We ran HSE06 on the (Li_{i}–La_{Hf}) defect complex in monoclinic hafnium oxide in P21/c (charge +1, spin 1/2, about C1 symmetry, nucleus: O with 1 Li at 2.02 Å, 2 Hf at 2.03 to 2.11 Å, 1 O at 2.13 Å and 1 La at 2.45 Å, 2.13 Å from the atom with the most spin) and found that its a_iso(¹⁷O) is -57.1 MHz, its ¹⁷O dipolar hyperfine coupling T (A∥ = a_iso + 2T) is -61.4 MHz, its oxygen-17 quadrupole coupling constant (QCC) is -5.47 MHz, its ηQ is 0.33, its net spin within the atom's Voronoi cell is 0.365 electrons and its s contribution to the site's PAW-sphere spin magnetisation is 0.009 electrons.
When the (Ga_{Al}–C_{O}) defect complex in corundum (alumina) (charge -1, spin 1/2, about C1 symmetry, nucleus: O with 4 Al at 1.86 to 1.96 Å, 2.7 Å from the atom with the most spin, mean of 2 alike) is calculated with PBEsol on HSE06 geometries, the a_iso(¹⁷O) is -28.3 MHz, the ¹⁷O dipolar hyperfine coupling T (A∥ = a_iso + 2T) is -6.58 MHz, the oxygen-17 quadrupole coupling constant (QCC) is 2.18 MHz and the net spin within the atom's Voronoi cell is 0.046 electrons.